| Compound | Symmetry | Case | Functional | Thickness needed to block 193 nm light to OD 3 [nm] | Film refractive index at 193 nm | Thin-film extinction coefficient (k) at λ = 193 nm |
|---|---|---|---|---|---|---|
| Zr10In3Bi3 | #189 | gap: HSE06 | r²SCAN+rVV10, with independent particles | 48 | 1.87 | 2.23 |